DFT results

When wurtzite indium monoantimonide(21$\bar{3}$0) is calculated with DFT (r2SCAN), the surface energy is 0.39 J/m2.
We ran DFT (r2SCAN) on HgGa$_{2}$SiAs$_{4}$(103) in I$\bar{4}$ and found that its surface energy is 0.61 J/m2.
When CdGe$_{4}$Si$_{4}$S(01$\bar{1}$5) in R3m is calculated with DFT (r2SCAN) (remark: may be polar), the surface energy is 1.16 J/m2.
When In$_{7}$Ge$_{2}$P$_{7}$(10$\bar{1}$4) in R3m is calculated with r²SCAN+rVV10, the surface energy is 0.83 J/m2.